Relaxed structures from a DFT study of randomly placed W atoms on Ni sites in NiSi (Pnma); 3.1 per 100 lattice sites, or 6% of the Ni sites

They can include metastable forms, forms that only their symmetry keeps from distorting, and reference structures, such as a clean host or a free molecule. Many lattices were held, and may come from another functional. Learned potentials proposed many of the starting structures, and made any amorphous part.

A periodic cell (90 Ni, 96 Si and 6 W atoms), relaxed in PBEsol with the lattice free:
192
Lattice="-0.0001 6.4888 -11.398 -10.4992 -6.4664 -5.686 -10.4902 6.4577 5.6806" pbc="T T T"
Ni -10.552 -0.8 -15.369
Si -12.159 0.836 -14.693
Si -8.88 2.443 -13.966
Si -14.1 2.425 -13.822
W -5.118 4.074 -13.35
Ni -10.518 0.815 -13.151
Ni -10.505 4.041 -13.223
Ni -15.699 4.073 -13.212
Ni -7.857 3.935 -12.588
Ni -13.099 0.842 -12.452
Ni -13.124 4.07 -12.497
W -7.83 0.891 -12.412
Si -11.512 2.465 -11.854
Si -16.735 5.652 -11.918
Si -11.481 5.663 -11.87
Si -11.508 -0.795 -11.788
Si -6.235 5.597 -11.784
Si -6.024 2.544 -11.731
Si -9.64 4.066 -11.066
Si -14.803 4.079 -10.963
Si -4.225 4.109 -10.975
Si -14.755 0.829 -10.896
Si -9.77 0.752 -10.885
Si -9.606 -2.382 -10.796
Ni -7.936 5.502 -10.357
Ni -18.409 5.623 -10.422
Ni -13.193 -0.812 -10.264
W -7.962 2.405 -10.297
Ni -13.166 2.488 -10.302
Ni -13.184 5.683 -10.345
Ni -2.627 5.687 -10.325
Ni -7.93 -0.589 -10.21
Ni -10.574 5.644 -9.666
Ni -15.798 5.718 -9.681
Ni -10.555 -4.042 -9.568
Ni -15.77 2.454 -9.621
Ni -10.581 2.493 -9.593
Ni -5.219 2.463 -9.563
Ni -5.256 5.692 -9.593
Ni -10.67 -0.824 -9.528
Si -17.44 7.309 -9.092
Si -12.22 0.861 -8.969
Si -17.388 4.093 -8.975
Si -12.214 4.093 -8.968
Si -1.658 4.097 -8.953
Si -6.929 7.242 -9.026
Si -12.144 7.263 -9.013
Si -12.227 -2.459 -8.942
Si -6.847 4.106 -8.872
Si -6.88 0.819 -8.807
Si -19.361 5.649 -8.226
Si -8.891 5.678 -8.197
Si -13.95 8.826 -8.211
Si -8.83 8.851 -8.214
Si -14.069 -0.816 -8.051
Si -8.88 -0.796 -8.111
Si -14.092 2.449 -8.076
Si -3.513 2.439 -8.074
Si -14.13 5.703 -8.125
Si -3.533 5.693 -8.107
Si -8.829 2.451 -7.894
Ni -10.479 -2.439 -7.475
Ni -15.723 0.794 -7.489
Ni -10.525 0.818 -7.451
Ni -5.11 0.798 -7.475
Ni -10.51 4.079 -7.473
Ni -5.098 4.075 -7.461
Ni -15.653 7.435 -7.493
Ni -10.461 10.485 -7.524
Ni -15.644 4.059 -7.424
Ni -10.5 7.286 -7.443
Ni -5.147 7.265 -7.442
Ni -12.983 10.525 -6.857
Ni -13.128 -2.479 -6.755
Ni -7.834 -2.369 -6.792
Ni -13.11 0.821 -6.759
Ni -13.124 4.109 -6.763
Ni -7.839 4.28 -6.765
Ni -13.043 7.252 -6.776
Ni -7.83 10.386 -6.84
Ni -7.87 0.688 -6.726
Ni -2.553 4.061 -6.746
W -7.781 7.232 -6.679
W -18.269 4.149 -6.641
Si -6.136 2.44 -6.254
Si -11.453 -4.042 -6.155
Si -11.508 -0.835 -6.162
Si -11.513 2.459 -6.174
Si -11.433 12.137 -6.203
Si -6.179 -0.78 -6.126
Si -16.62 2.387 -6.089
Si -11.463 5.674 -6.104
Si -16.518 5.78 -6.069
Si -11.461 8.914 -6.138
Si -6.102 8.955 -6.129
Si -6.075 5.59 -6.04
Si -9.553 -5.676 -5.274
Si -9.542 -2.382 -5.298
Si -9.689 0.745 -5.272
Si -14.793 0.818 -5.251
Si -4.254 0.813 -5.309
Si -9.654 4.148 -5.282
Si -9.543 10.488 -5.314
Si -14.829 -2.457 -5.235
Si -4.264 4.027 -5.223
Si -14.768 4.052 -5.198
Si -14.687 7.298 -5.201
Si -9.589 7.285 -5.142
Ni -7.958 -4.035 -4.747
W -7.973 2.449 -4.741
Ni -13.171 -4.064 -4.628
Ni -13.198 -0.838 -4.636
Ni -7.955 -0.683 -4.63
Ni -18.396 2.374 -4.565
Ni -13.142 2.432 -4.601
Ni -2.674 2.402 -4.609
Ni -13.13 5.643 -4.573
Ni -13.143 8.957 -4.607
Ni -7.884 8.991 -4.627
Ni -7.893 5.493 -4.529
Ni -10.579 -4.015 -3.991
Ni -5.269 -0.699 -3.991
Ni -5.253 2.37 -3.959
Ni -10.594 -0.866 -3.924
Ni -15.794 -0.8 -3.941
Ni -15.767 2.421 -3.904
Ni -10.601 2.432 -3.945
Ni -15.698 5.693 -3.884
Ni -10.568 5.688 -3.853
Ni -5.246 5.655 -3.88
Ni -10.555 8.941 -3.921
Si -6.998 -2.397 -3.457
Si -17.424 4.115 -3.388
Si -6.932 7.273 -3.386
Si -12.224 -2.45 -3.304
Si -17.431 0.79 -3.276
Si -12.168 0.789 -3.31
Si -1.643 0.814 -3.287
Si -12.153 7.313 -3.285
Si -6.935 0.803 -3.212
Si -12.154 4.027 -3.244
Si -6.875 3.998 -3.188
Si -3.449 -0.728 -2.476
Si -8.813 8.978 -2.485
Si -8.84 -0.852 -2.424
Si -14.079 -0.804 -2.439
Si -19.293 2.44 -2.409
Si -14.08 2.436 -2.387
Si -8.831 2.398 -2.388
Si -3.64 2.381 -2.391
Si -14.016 5.629 -2.377
Si -8.795 5.676 -2.361
Ni -15.711 0.787 -1.814
Ni -10.457 0.767 -1.785
Ni -10.423 4.031 -1.761
Ni -15.73 4.06 -1.792
Ni -10.429 7.322 -1.779
Ni -5.211 0.643 -1.746
Ni -5.201 4.061 -1.732
Ni -10.494 10.531 -1.729
Ni -18.338 0.801 -1.102
Ni -13.073 0.797 -1.11
Ni -2.554 0.838 -1.073
Ni -13.018 7.269 -1.083
Ni -7.834 7.407 -1.113
Ni -7.843 0.751 -1.044
Ni -13.073 4.022 -1.044
Ni -7.814 4.021 -1.03
Si -16.694 2.424 -0.507
Si -11.417 2.396 -0.483
Si -6.188 2.358 -0.493
Si -11.397 5.663 -0.475
Si -6.239 5.696 -0.464
Si -11.443 8.896 -0.42
Si -9.516 0.737 0.44
Si -14.79 0.789 0.358
Si -4.275 0.776 0.432
Si -9.525 4.036 0.444
Si -9.531 7.309 0.419
Si -14.784 4.041 0.488
Ni -13.114 2.379 1.019
Ni -7.899 2.398 1.017
Ni -13.092 5.665 1.029
Ni -7.904 5.677 1.061
Ni -15.783 2.336 1.649
Ni -10.514 2.375 1.709
Ni -5.304 2.37 1.739
Ni -10.49 5.676 1.744
Si -12.107 4.018 2.312
Si -6.913 4.016 2.349
Si -8.807 5.602 3.295
Ni -10.42 7.273 3.895

A periodic cell (90 Ni, 96 Si and 6 W atoms), relaxed in PBEsol with the lattice free:
192
Lattice="0.0223 -0.0063 -11.269 -10.3931 -9.922 0.0149 -10.3818 9.9099 0.0255" pbc="T T T"
Si -4.343 4.081 -10.875
Si -9.43 -5.785 -10.81
Si -14.778 -2.565 -10.834
Si -9.346 -2.514 -10.803
Si -4.234 -2.491 -10.796
Si -9.404 0.815 -10.817
Si -4.222 0.866 -10.774
Si -14.537 4.125 -10.772
Si -9.43 4.105 -10.783
Si -14.691 0.915 -10.746
Si -9.525 7.448 -10.724
Si -9.557 -9.054 -10.607
W -13.049 -0.871 -10.336
W -13.042 -4.152 -10.22
Ni -7.792 -4.179 -10.168
Ni -7.789 -0.823 -10.2
Ni -2.653 -0.821 -10.185
Ni -12.949 2.376 -10.166
Ni -7.818 2.449 -10.194
Ni -12.993 5.775 -10.182
Ni -7.871 5.771 -10.199
Ni -13.065 -7.287 -10.11
Ni -7.807 -7.268 -10.12
Ni -18.239 -0.934 -10.059
Ni -15.688 -4.219 -9.482
Ni -5.196 -4.154 -9.51
Ni -10.325 -4.125 -9.46
Ni -15.68 -0.855 -9.502
Ni -10.333 -0.853 -9.546
Ni -5.212 -0.823 -9.511
Ni -10.383 2.451 -9.487
Ni -5.255 2.475 -9.492
Ni -10.452 5.735 -9.497
Ni -10.458 -7.375 -9.382
Ni -15.576 2.575 -9.44
Ni -10.491 9.079 -9.423
Si -17.239 0.86 -8.986
Si -6.811 -2.494 -8.907
Si -6.831 0.818 -8.89
Si -1.717 0.886 -8.913
Si -12.027 4.078 -8.902
Si -6.873 4.119 -8.892
Si -12.064 7.419 -8.89
Si -6.822 -5.738 -8.798
Si -17.243 -2.559 -8.846
Si -11.959 -2.476 -8.804
Si -11.962 0.77 -8.848
Si -11.998 -5.753 -8.721
Si -8.692 -7.403 -7.967
Si -13.872 -0.853 -7.975
Si -8.68 -0.828 -7.991
Si -3.542 -0.826 -7.974
Si -13.856 2.472 -7.967
Si -8.709 2.472 -7.964
Si -8.752 5.747 -7.995
Si -13.884 5.761 -7.972
Si -13.888 -4.185 -7.912
Si -8.696 -4.135 -7.911
Si -19.141 -0.875 -7.904
Si -3.571 2.518 -7.935
Ni -15.479 0.85 -7.486
Ni -10.379 -9.081 -7.423
Ni -15.467 -2.573 -7.442
Ni -5.12 -2.495 -7.383
Ni -5.154 0.833 -7.368
Ni -10.342 4.12 -7.36
Ni -10.394 7.386 -7.377
Ni -10.3 -5.805 -7.274
Ni -10.275 -2.444 -7.341
Ni -10.289 0.811 -7.341
Ni -15.478 4.145 -7.329
Ni -5.178 4.145 -7.341
Ni -18.117 0.83 -6.774
Ni -7.696 -2.465 -6.681
Ni -12.851 0.833 -6.677
Ni -7.727 0.824 -6.676
Ni -2.605 0.832 -6.696
Ni -12.924 4.115 -6.669
Ni -7.756 4.128 -6.675
Ni -7.799 7.348 -6.716
Ni -12.949 7.414 -6.678
Ni -12.945 -5.813 -6.571
Ni -7.727 -5.791 -6.613
Ni -12.846 -2.486 -6.629
Si -16.369 -0.848 -6.274
Si -0.986 -0.815 -6.16
Si -11.352 -7.48 -6.076
Si -11.268 -4.126 -6.056
Si -6.084 -4.131 -6.08
Si -6.107 -0.835 -6.086
Si -16.469 2.428 -6.128
Si -11.276 2.474 -6.065
Si -6.14 2.488 -6.08
Si -11.348 5.748 -6.06
Si -6.154 5.814 -6.083
Si -11.281 -0.822 -6.044
Si -9.517 -9.066 -5.265
Si -14.574 -2.501 -5.264
Si -14.558 0.793 -5.263
Si -9.381 -2.469 -5.17
Si -4.228 -2.472 -5.162
Si -4.29 0.812 -5.16
Si -9.582 7.341 -5.182
Si -14.689 -5.746 -5.102
Si -9.409 0.815 -5.124
Si -14.626 4.076 -5.119
Si -9.424 4.153 -5.143
Si -9.405 -5.803 -5.045
W -18.211 -0.891 -4.693
Ni -13.024 -4.13 -4.597
Ni -7.751 -4.134 -4.568
Ni -7.797 -0.833 -4.556
Ni -2.634 -0.808 -4.561
Ni -18.173 2.351 -4.611
Ni -2.704 2.423 -4.601
Ni -12.982 2.469 -4.583
Ni -7.825 2.492 -4.554
Ni -12.937 -0.828 -4.494
Ni -13.032 5.761 -4.533
Ni -7.866 5.864 -4.539
Ni -10.472 -7.524 -3.94
Ni -10.368 -4.057 -3.918
Ni -5.192 -4.127 -3.884
Ni -15.65 -4.001 -3.87
Ni -5.216 -0.84 -3.859
Ni -15.588 2.329 -3.903
Ni -10.395 2.492 -3.861
Ni -5.284 2.488 -3.88
Ni -10.51 9.09 -3.924
W -15.659 -0.878 -3.819
Ni -10.398 -0.862 -3.846
Ni -10.474 5.738 -3.826
Si -6.757 -5.865 -3.373
Si -12.153 -5.817 -3.376
Si -6.803 -2.483 -3.27
Si -6.837 0.822 -3.277
Si -12.048 4.099 -3.257
Si -6.871 4.197 -3.3
Si -12.056 7.442 -3.254
Si -12.02 -2.526 -3.249
Si -12.004 0.846 -3.24
Si -1.669 0.837 -3.243
Si -17.387 -2.555 -3.061
Si -17.29 0.853 -3.115
Si -8.679 -7.549 -2.473
Si -13.899 -4.146 -2.373
Si -8.557 -4.138 -2.381
Si -13.905 2.473 -2.385
Si -8.702 2.477 -2.36
Si -3.587 2.454 -2.398
Si -8.698 -0.852 -2.343
Si -19.22 -0.776 -2.348
Si -3.541 -0.801 -2.321
Si -13.893 5.771 -2.318
Si -8.797 5.805 -2.27
Si -13.823 -0.843 -2.186
W -10.286 -5.831 -1.901
Ni -10.224 -2.606 -1.787
Ni -10.272 0.833 -1.768
Ni -15.5 4.145 -1.757
Ni -5.195 4.168 -1.788
Ni -15.567 -2.605 -1.724
Ni -5.124 -2.498 -1.733
Ni -5.167 0.825 -1.74
Ni -15.471 0.865 -1.661
Ni -10.352 4.111 -1.723
Ni -10.414 7.45 -1.695
Ni -10.414 -8.94 -1.632
Ni -13.012 -5.851 -1.134
Ni -7.664 -5.899 -1.12
Ni -12.879 -2.562 -1.116
Ni -7.723 0.818 -1.065
Ni -12.91 0.925 -1.063
Ni -7.789 4.104 -1.057
Ni -7.668 -2.471 -1.05
Ni -2.572 0.883 -1.026
Ni -12.911 4.09 -1.048
Ni -12.946 7.446 -1.029
Ni -7.883 7.524 -0.959
W -18.081 0.824 -0.777
Si -11.2 -0.891 -0.577
Si -6.143 -4.172 -0.456
Si -16.479 -0.964 -0.457
Si -6.155 2.483 -0.468
Si -6.243 5.764 -0.454
Si -11.23 -4.14 -0.438
Si -6.104 -0.827 -0.447
Si -0.977 -0.773 -0.443
Si -11.282 2.449 -0.433
Si -16.405 2.592 -0.356
Si -11.346 5.764 -0.445
Si -11.384 -7.358 -0.297

A periodic cell (90 Ni, 96 Si and 6 W atoms), relaxed in PBEsol with the lattice free:
192
Lattice="5.2747 0.0028 -11.3809 10.4804 6.4783 5.6572 5.2502 -12.9654 -0.0076" pbc="T T T"
Si 6.221 -2.432 -10.938
Ni 7.811 -7.27 -10.288
Ni 7.854 -4.055 -10.342
Ni 7.837 -0.852 -10.269
Ni 10.481 -10.609 -9.606
Ni 10.508 -7.178 -9.593
Ni 10.461 -4.067 -9.633
Ni 5.297 -0.785 -9.607
Si 8.776 -8.945 -9.052
Si 14.147 -8.931 -9.068
Si 8.823 -5.664 -8.974
Si 8.824 -2.475 -8.968
Si 8.865 0.796 -8.988
Si 12.284 -10.601 -8.23
Si 6.918 -4.071 -8.156
Si 12.167 -4.033 -8.191
Si 6.923 -7.271 -8.081
Si 12.329 -7.205 -8.066
Si 12.213 -0.812 -8.085
Si 6.917 -0.789 -7.994
Ni 15.823 -8.998 -7.522
W 10.619 -8.895 -7.509
Ni 10.537 -5.738 -7.455
Ni 15.833 -5.585 -7.541
Ni 10.588 -2.45 -7.515
Ni 10.617 0.833 -7.488
Ni 10.553 -11.996 -7.41
Ni 5.294 -2.474 -7.447
Ni 13.264 -9.048 -6.886
Ni 7.851 -8.906 -6.761
Ni 7.907 -5.617 -6.773
Ni 13.186 -5.48 -6.836
Ni 7.901 -2.537 -6.838
Ni 13.184 -2.498 -6.802
Ni 7.958 0.887 -6.804
Ni 13.198 3.957 -6.806
Ni 13.195 0.831 -6.739
Si 14.874 -7.289 -6.345
Si 9.65 -0.813 -6.257
Si 9.556 -4.035 -6.158
Si 4.309 -0.778 -6.188
Si 14.832 2.427 -6.155
Si 9.493 -7.262 -6.081
Si 14.838 -4.014 -6.14
Si 14.78 -0.845 -6.148
Si 9.587 2.394 -6.105
Si 9.493 -10.512 -6.032
Si 6.239 -5.616 -5.283
Si 16.615 -5.597 -5.35
Si 11.364 -5.529 -5.274
Si 6.085 -2.556 -5.274
Si 11.49 -2.464 -5.306
Si 16.741 -2.451 -5.265
Si 16.683 0.792 -5.264
Si 11.395 3.969 -5.306
Si 6.201 -8.884 -5.171
Si 11.51 0.834 -5.23
Si 6.154 0.915 -5.241
Si 11.36 -9.072 -5.141
W 12.988 -7.303 -4.872
W 18.312 -7.27 -4.768
W 7.78 -0.854 -4.785
Ni 13.082 -0.848 -4.652
Ni 7.816 -10.552 -4.58
Ni 7.846 -7.236 -4.596
Ni 18.305 -4.189 -4.622
Ni 13.106 -4.112 -4.616
Ni 7.844 -3.921 -4.609
Ni 2.619 -0.844 -4.618
Ni 7.868 2.401 -4.552
Ni 13.117 2.541 -4.628
Ni 15.671 -7.298 -4.033
Ni 5.241 -7.163 -3.971
Ni 5.15 -0.828 -3.97
Ni 10.511 -0.848 -3.99
Ni 15.698 2.421 -3.962
Ni 10.375 -7.203 -3.906
Ni 5.173 -4.139 -3.886
Ni 10.47 -3.963 -3.893
Ni 15.686 -4.027 -3.926
Ni 15.701 -0.841 -3.948
Ni 10.453 2.401 -3.894
Ni 10.428 -10.601 -3.768
Si 14.062 0.826 -3.366
Si 8.849 -8.89 -3.321
Si 14.068 -8.895 -3.272
Si 14.088 -5.712 -3.287
Si 8.831 -5.562 -3.285
Si 3.587 -2.462 -3.291
Si 14.074 -2.454 -3.296
Si 3.558 0.75 -3.271
Si 19.335 -5.684 -3.213
Si 8.84 -2.405 -3.207
Si 8.832 0.768 -3.24
Si 14.106 4.078 -3.248
Si 12.162 -7.265 -2.486
Si 17.423 -7.284 -2.453
Si 6.92 -0.859 -2.456
Si 12.209 -0.841 -2.474
Si 7.032 -10.591 -2.412
Si 7.024 -7.184 -2.421
Si 12.194 -4.059 -2.388
Si 17.384 -4.079 -2.407
Si 6.87 -4.043 -2.385
Si 1.659 -0.825 -2.393
Si 12.181 2.441 -2.419
Si 6.918 2.417 -2.248
W 5.349 -8.891 -1.841
Ni 10.501 -8.851 -1.762
Ni 5.278 -5.79 -1.756
Ni 15.775 -5.711 -1.785
Ni 10.553 -5.644 -1.755
Ni 5.27 -2.416 -1.763
Ni 10.57 -2.411 -1.771
Ni 15.791 -2.416 -1.772
Ni 5.266 0.695 -1.764
Ni 10.593 0.747 -1.824
Ni 15.761 0.811 -1.838
Ni 10.574 4.1 -1.807
Ni 7.969 -8.878 -1.09
Ni 13.141 -8.79 -1.121
Ni 13.164 -5.715 -1.073
Ni 7.941 -5.588 -1.059
Ni 2.662 -2.472 -1.08
Ni 13.183 -2.408 -1.092
Ni 2.687 0.738 -1.065
Ni 7.9 0.674 -1.103
Ni 13.163 0.774 -1.133
Ni 13.163 4.055 -1.068
Ni 18.379 -5.676 -1.049
Ni 7.894 -2.436 -1.038
Si 9.632 2.423 -0.602
Si 9.551 -10.561 -0.539
Si 4.302 -4.096 -0.48
Si 14.801 -4.067 -0.478
Si 9.573 -4.016 -0.45
Si 9.549 -0.818 -0.451
Si 14.811 -0.785 -0.465
Si 14.745 2.388 -0.483
Si 14.8 -7.313 -0.436
Si 9.539 -7.24 -0.432
Si 4.259 -0.871 -0.402
Si 4.261 -7.293 -0.337
Si 6.229 -12.153 0.419
Si 11.36 -8.829 0.423
Si 6.212 -5.656 0.417
Si 11.48 -5.687 0.448
Si 16.688 -5.706 0.424
Si 11.458 -2.41 0.409
Si 6.104 0.691 0.399
Si 11.45 0.787 0.369
Si 11.449 4.062 0.426
Si 6.214 -8.896 0.53
Si 6.194 -2.436 0.454
W 7.792 2.406 0.901
Ni 7.887 -10.554 0.99
Ni 7.839 -4.025 1.036
Ni 13.064 -4.041 0.987
Ni 13.061 -0.779 1.011
Ni 13.049 2.403 1.042
Ni 13.099 -7.398 1.101
Ni 7.857 -7.249 1.086
Ni 7.843 -0.732 1.082
Ni 15.712 -4.112 1.688
Ni 10.453 -4.02 1.729
Ni 10.467 -0.799 1.744
Ni 5.17 2.386 1.699
Ni 10.499 2.387 1.699
Ni 15.7 -7.289 1.763
Ni 10.47 -7.236 1.803
Ni 5.177 -0.87 1.798
Si 14.046 -5.669 2.343
Si 14.035 -2.413 2.258
Si 8.827 -5.608 2.38
Si 8.828 -2.392 2.361
Si 8.85 0.81 2.446
Si 14.025 0.783 2.407
Si 8.859 4.002 2.443
Si 12.183 -4.011 3.179
Si 6.943 2.405 3.223
Si 12.151 2.401 3.245
Si 12.166 -0.815 3.252
Si 12.18 -7.309 3.355
Ni 15.79 -5.537 3.855
Ni 10.541 -2.417 3.884
Ni 10.531 0.76 3.924
Ni 10.576 4.016 3.887
Ni 13.148 -5.563 4.512
Ni 13.114 -2.448 4.558
Ni 13.115 0.809 4.602
Si 9.625 5.717 5.089
Si 14.776 -4.054 5.308
